DFT results

When an isolated sheet of gallium selenide (uniaxial ΔL/L_0 = -3% along the in-plane direction orthogonal to a shortest lattice vector) is calculated with DFT-PBE, the EA is 3.8 eV.
We ran rSCAN on a sheet of ZrS2 and found that its EA is 5.9 eV.
When an isolated sheet of ZrSSe (+1% equibiaxial in-plane strain) is calculated with DFT (LDA) (remark: doubtful), the EA is 5.2 eV.
When a sheet of Sn3S2Se4 is calculated with hybrid DFT (HSE06) (remark: doubtful), the EA is 4.9 eV.
When an isolated sheet of cobalt chloride (uniaxial strain of +0.75% parallel to the shortest primitive vector) is calculated with DFT (r2SCAN), the EA is 5.4 eV.
When a sheet of SnPbSSe (+0.75% biaxial strain in its plane) is calculated with PW91 (remark: doubtful), the EA is 3.4 eV.
We ran DFT-PBEsol on a sheet of MoTe2 and found that its EA is 3.7 eV.
We ran PBE+D3(BJ) on an isolated sheet of tin monosulfide and found that its EA is 3.5 eV.